Calculated properties

Task: estimate the r2SCAN meta-GGA result for the recoil ejection of O from the surface of rearranged form of fluorinated wurtzite ZnO(10-10), with F (kicked atom O (3 O-Zn bonds to the surface, height 1.73 Å below the highest atom), launched at 25° to the outward surface normal, azimuth random among open directions, cell area 1.34 nm², 0 K) (remark: not checked against measurements).
Answer: unrelaxed removal energy of neutral O (all atoms fixed) 6.69 eV

Task: estimate the r²SCAN+rVV10 on r²SCAN geometries result for the recoil ejection of Al2Cl6 from the surface of pristine Al(111) after an uptake of 14.5 Cl atoms nm⁻² (outward momentum normal to the surface imparted to the entire Al$_2$Cl$_6$ moiety, attached via 1 Al–Cl bond with its Al lying 1.21 Å beneath the topmost atom, 0.83 nm² simulation cell, 0 K) (remark: the same calculation in r2SCAN missed its lab check on differences between elements' cohesive energies).
Answer: neutral Al$_2$Cl$_6$ removal energy at frozen geometry 3.35 eV

Q: What does RPBE on r²SCAN geometries give for the recoil ejection of Si from the surface of low-cristobalite SiO$_2$(101) carrying 4.9 Si-H per square nanometre (Si bonded to 4 O atoms of the slab and 2.36 Å lower than the highest atom, initial velocity along the outward normal, 1.63 nm² supercell, T = 0 K) (remark: not checked against measurements)?
A: The unrelaxed removal energy of neutral Si (all atoms fixed) is 19.97 eV.

Q: What does RPBE on r²SCAN geometries give for the recoil ejection of MoCl from the surface of pristine Mo(100) after an uptake of 2.5 Cl atoms nm⁻² (kick along the outward normal to the group MoCl as a whole with ligands that it shared with its neighbours, which has 9 Mo-Mo and 1 Cl-Mo bonds to the surface and whose Mo lies 2.12 Å below the highest atom, 0.79 nm² cell at 0 K) (remark: the same calculation in r2SCAN missed its lab check on differences between elements' cohesive energies)?
A: The neutral MoCl removal energy at frozen geometry is 6.87 eV.

Q: What does PBEsol on r²SCAN geometries give for the recoil ejection of SiHCl2 from the surface of HCl-treated Si(111) (starting termination of one H per top Si, uptake of 5.2 HCl per nm²) (T = 0 K, supercell area 1.15 nm², outward normal recoil of the whole SiHCl$_2$ species, with its Si atom 2.82 Å deeper than the topmost atom and 1 Si–Si bond to the surface) (remark: the same calculation in r2SCAN missed its lab check on differences between elements' cohesive energies)?
A: The neutral SiHCl$_2$ removal energy at frozen geometry is 3.04 eV.

Task: estimate the HSE06 on r²SCAN geometries result for the recoil ejection of HfCl from the surface of amorphous HfO2 with 6.7 OH per nm², then modified (added HCl: 0.8 per nm²) (HfCl launched as a whole along the outward normal, its Hf having 6 bonds to surface O and lying 3.26 Å below the outermost atom, 1.19 nm² surface cell, T = 0 K) (remark: not checked against measurements; a learned potential made the glass).
Answer: neutral HfCl removal energy at frozen geometry 21.03 eV

Task: estimate the PBEsol on r²SCAN geometries result for the recoil ejection of F from the surface of initially bare α-Al2O3(0001), then modified (added HF: 0.7 per nm²) (outermost F atom with 1 F-Al bond to the surface, recoil along the outward surface normal, 1.37 nm² cell, 0 K) (remark: not checked against measurements).
Answer: unrelaxed removal energy of neutral F (all atoms fixed) 7.55 eV

Task: estimate the HSE06 on r²SCAN geometries result for the recoil ejection of Si(OH) from the surface of amorphous Si$_2$N$_2$O with NH$_2$, OH and NH at 1.7, 3.4 and 3.4 per nm² respectively (outward-normal kick to the whole Si(OH) group, 1 Si-O and 2 Si-N bonds to the surface, Si 2.26 Å below the highest atom, 1.18 nm² cell, 0 K) (remark: not checked against measurements; a learned potential made the glass).
Answer: neutral Si(OH) removal energy at frozen geometry 13.80 eV

Task: estimate the HSE06 on r²SCAN geometries result for the recoil ejection of SiCl from the surface of amorphous Si$_3$N$_4$ bearing NH$_2$ and NH, reconstructed and then loaded with 0.9 HCl per square nanometre (SiCl launched as a whole along the outward normal, its Si having 3 bonds to surface N and lying 2.31 Å below the outermost atom, 1.16 nm² surface cell, T = 0 K) (remark: not checked against measurements; a learned potential made the glass).
Answer: neutral SiCl removal energy at frozen geometry 12.33 eV

Task: estimate the PBEsol on r²SCAN geometries result for the recoil ejection of N from the surface of pristine Cu(111) after an uptake of 18.2 N atoms nm⁻² (N knocked outward at 0° to the surface normal, no atom higher, 4 N-Cu bonds to the substrate, 0.66 nm² supercell at 0 K) (remark: the same calculation in r2SCAN missed its lab check on differences between elements' cohesive energies).
Answer: unrelaxed removal energy of neutral N (all atoms fixed) 6.38 eV

Q: What does PBEsol on r²SCAN geometries give for the recoil ejection of GeF from the surface of clean Ge(100)-p(2×2) buckled-dimer surface after addition of 3.1 HF per nm² (entire GeF fragment knocked perpendicularly away from the surface, initially held by 3 Ge–Ge bonds with its Ge atom 1.66 Å lower than the highest atom, lateral cell area 1.28 nm², 0 K) (remark: the same calculation in r2SCAN missed its lab check on differences between elements' cohesive energies)?
A: The neutral GeF removal energy at frozen geometry is 5.02 eV.

Q: What does r2SCAN meta-GGA give for the recoil ejection of SiCl from the surface of Si$_{0.5}$Ge$_{0.5}$(100)-(2×1):Cl surface with one Cl bonded to each dimer atom (kick 25° from the outward normal at a random open azimuth to the group SiCl as a whole, which has 3 Si-Ge bonds to the surface and whose Si lies 2.03 Å below the highest atom, 1.22 nm² cell at 0 K) (remark: not checked against measurements)?
A: The neutral SiCl removal energy at frozen geometry is 5.61 eV.